Computed values

hybrid DFT (HSE06) gives a neutral Sc-on-Ti antisite in Ba3ScTi2O9 (space group P-3m1) (30-atom cell) a density of states within about 0.4 eV of the Fermi level of 0.302 states/eV per atom, a spin polarisation near the Fermi level of -91.88 % and a largest spin moment on one atom of 0.315 μB.